Calculated properties

formula	system	theory	remark	quadrupole coupling C_Q of ¹⁷O [MHz]	field-gradient asymmetry η
InGaZnO$_{4}$ (amorphous, low density, 5.24 g/cm³)	O atom (bonded to 2 In and 1 Ga at 1.81 to 2.10 Å), quenched sample no. 5, free of defects	r2SCAN	such values missed their lab check; a learned potential made the glass; the sign means little, as η is near 1	-4.12	0.97